First-principles data

compound; space group; functional; remark; excess enthalpy over a mechanical mixture of Cmmm Pd3Ag2Sb and Cmmm Pd3Cu2Sb [meV per atom]
AgCuPd3Sb; Pm; r2SCAN; doubtful: it includes the strain energy of another functional's geometry; 16.63